Simulation summary

formula & symmetry & functional & ε″ (interband, 0.5 eV) & ε″ (interband, 0.75 eV) & ε″ (interband, 1 eV) & ε″ (interband, 1.25 eV) & ε″ (interband, 1.5 eV) & ε″ (interband, 2 eV) \\
\hline
Ta-Mn-Ru compound Ta$_{2}$MnRu & No. 123 & r2SCAN meta-GGA & 53 & 28 & 18 & 17 & 19 & 27 \\